Simulation summary

Formula & Symmetry & System & Theory & Volume [Å³/atom] \\
\hline
NiZnCl6 & R-3 & - & SevenNet-0 (machine-learned potential) & 21.5 \\
Ta$_{8}$W & I4/mmm & - & EAM (force field) & 17.7 \\
RbCrTeO6 & P312 & at 5 GPa & r2SCAN & 14.3 \\
V$_{2}$Sn & Cmcm & - & PBEsol & 15.4 \\